Calculated properties

Task: estimate the DFT-LDA result for NiGaSi2O6 (R3).
Answer: net magnetic moment 0.12 μB per atom

Task: estimate the DFT (PBEsol) result for Hf4InC2Te (Amm2).
Answer: volume 17.1 Å³ per atom

Q: What does r2SCAN meta-GGA give for vanadium replacing molybdenum in SrMoO4 (P2_1/c) (site fraction 1/4)?
A: The net spin moment of the cell is 1 μB and the largest spin moment on one atom is 0.643 μB.

Q: What does r2SCAN meta-GGA give for the (11-20) surface of Fe5Pt (R-3m) (slab thickness = 3.9 Å) (remark: not the ground state)?
A: The surface energy is 1.16 J/m².

Task: estimate the WC result for manganese replacing silver (Mn(Ag)) (2-fold site) in AgSbS2 (P-1) (site fraction 1/8).
Answer: net spin moment of the cell 4 μB and largest spin moment on one atom 4.323 μB

Q: What does HSE06 hybrid DFT give for a (110) film of Sn3AsTe2 (about 12 Å thick (on the ordered crystal's own axes), with Hf for the outermost Sn)?
A: The electron affinity is 3.68 eV.

Q: What does r²SCAN+D3(BJ) give for phosphorus replacing sulfur (P(S)) (site 1 of 3) in HfSnS3Te (P3m1) (site fraction 1/12)?
A: The substitution energy is 2.44 eV.

Task: estimate the PET-OMat-S (machine-learned potential) result for Co2PtNi4 (Imm2).
Answer: volume 11.6 Å³ per atom

Q: What does DFT (PBEsol) give for a neutral arsenic-on-copper antisite (As(Cu)) in PdCuAsO (P4/nmm) (supercell of 32 atoms)?
A: The density of states within about 0.4 eV of the Fermi level is 0.566 states/eV per atom.

Q: What does HISS give for the (010) surface of K2AgAuS2 (C2/m) (6.3 Å film)?
A: The ionization potential is 5.66 eV.

Task: estimate the r²SCAN+D3(BJ)-ATM result for mercury replacing gallium (Hg(Ga)) (site 2 of 6) in a sheet of Ga6Te5Se (site fraction 1/18).
Answer: calculated widest gap near the Fermi level 1.435 eV and calculated gap between filled and empty levels 0.220 eV

Task: estimate the vdW-DF3-opt1 result for the (110) surface of CaLa2Pd (Pnma) (9.0 Å film).
Answer: density of states within about 0.2 eV of the Fermi level 1.270 states/eV per atom

Q: What does r2SCAN meta-GGA give for aluminum replacing zinc (Al(Zn)) in MnZnTi2O6 (R3) (site fraction 1/4) (remark: doubtful: the run may have ended in a false, metastable or unconverged electronic or spin state)?
A: The net spin moment of the cell is 21 μB.

Q: What does HSE06 hybrid DFT give for iridium replacing cobalt (Ir(Co)) (3-fold site) in Rb5Co2O4 (P-1) (site fraction 1/8) (remark: doubtful)?
A: The calculated widest gap near the Fermi level is 1.949 eV.

Task: estimate the DFT (PBEsol) result for Pb4SSe2Te (R3m).
Answer: calculated widest gap near the Fermi level 0.295 eV and calculated gap between filled and empty levels 0.295 eV

Task: estimate the SevenNet-l3i5 (machine-learned potential) result for the (10-10) surface of CsIBr2 (R-3m) (slab thickness = 3.7 Å) (remark: doubtful: a label or description may not fit the structure that was computed).
Answer: surface energy 0.03 J/m²

Task: estimate the r2SCAN meta-GGA result for gallium replacing aluminum (Ga(Al)) in Ba2WAlO6 (Fm-3m) (site fraction 1/4).
Answer: substitution energy 2.99 eV

Q: What does OFR2 give for a neutral vacancy on the carbon sublattice (V(C)) (site 2 of 5) in TiMo2Si2C5 (P3m1) (supercell of 40 atoms)?
A: The density of states within about 0.4 eV of the Fermi level is 0.481 states/eV per atom.

Task: estimate the r2SCAN meta-GGA result for MgZnV2O6 (Amm2).
Answer: largest spin moment on one atom 1.035 μB and energy of mixing from MgVO3 and ZnVO3 in the Cmcm structure -0.435 meV/atom

Task: estimate the DFT (PBEsol) result for the (11-20) surface of In2GeSTe2 (P3m1) (slab thickness = 8.3 Å).
Answer: work function 4.65 eV

Q: What does EAM (force field) give for Ti2W10Al3Cu (Fmm2)?
A: The volume is 16.7 Å³ per atom.

Q: What does HSE06 hybrid DFT give for Al4GaN3As2 (P1)?
A: The density is 4.241 g/cm³, the mean distance to the nearest neighbour is 2.020 Å, the lattice constant a is 4.890 Å, the lattice constant b is 5.906 Å, the lattice constant c is 5.997 Å and the mean distance from Al to its 2 nearest neighbours is 1.932 Å.

Q: What does HISS give for a freestanding sheet of ordered In0.5Ga0.5Te (P-3m1) (3 ML)?
A: The calculated smallest direct gap is 1.723 eV.

Q: What does DFT-LDA give for a freestanding sheet of Hf3S3Se2Te (R3) (1-layer)?
A: The calculated band gap is 0.47 eV.